First-principles data

ZnBeSiO4 [R3] by r2SCAN -> net magnetic moment 0.00 μB per atom
(0 1 0)-oriented monoclinic Ir2AlO6 surface [C2/m] by r2SCAN -> work function 6.30 eV